With PET-MAD-S 1.6 (machine-learned potential), we obtain for TiRuRhMg (F-43m) a formation energy from the elements of -0.65 eV atom⁻¹.